| Compound | Symmetry | Case | Method | Average DOS within approximately ±0.2 eV of the Fermi level [states/eV per atom] |
|---|---|---|---|---|
| K2AlF6 | - | (10-10) film, about 10 Å thick (on the ordered crystal's own axes), with Na for the outermost K | WC | 1.483 |
| tetragonal IrRh2Ni2Al5 (110) surface | P4/mmm | d_slab = 8.3 Å | DFT (LDA) | 0.456 |